First-principles data

RbCuO₂ (Cmcm, orthorhombic) was studied in r2SCAN meta-GGA, where its bulk modulus K equals 38 GPa. Re₂BC (P-3m1, trigonal) (rich: C) was studied in DFT (PBEsol), where its surface energy γ of the lowest-energy face in its most stable termination at the carbon-rich limit equals 3.74 J/m^2 and its work function Φ for the most stable facet and termination at the C-rich limit equals 5.25 eV. ordered Mg₀.₅Cd₀.₅S (R32, rhombohedral) was studied in HSE06 hybrid DFT, where its calculated E_gap equals 3.1 eV. Within r2SCAN meta-GGA, corundum-type Mg₄Ta₂O₉(0001) is found to have a surface energy of 1.2 J/m^2. Rb on the Sr site in SrCu₂O₂ (I4₁/amd, tetragonal) was studied in the study of a defect (r²SCAN, against HSE06's band edges), where its defect formation energy at mid-gap under the most favorable growth conditions equals -0.37 eV. Within r2SCAN meta-GGA, La2O2(O2) (P3121) is found to have a ΔEf of -3.1 eV per atom. α-Si₃N₄(10-10) was studied in r2SCAN meta-GGA (remark: may be polar), where its surface energy equals 2.9 J/m^2. In the lab, Si3N4 (phase not stated) shows a mean surface energy of 1.8 J/m² (clean powder). Na₂InGaGe₄N₈ (Pc, monoclinic) was studied in r²SCAN+rVV10, where its theoretical density equals 5.35 g/cc, its energy above the lowest-energy combination of other phases equals 43 meV atom⁻¹ and its cohesion energy equals 4.27 eV per atom.